Computed values

Calculations on hexagonal 4H-SiC(11-20), initially bare, with O adsorbed at 29.8 per nm² (1.07 nm² cell) with r2SCAN+rVV10 (remark: a rebuilt layer, which a real surface needn't reach; from a provisional projection) yield an arithmetic mean of the O-Si ICOHP over added O atoms bonded to 2 Si of -8.86 eV and an average covalent bond order ICOBI between O and Si for newly added O bonded to 2 Si of 0.76.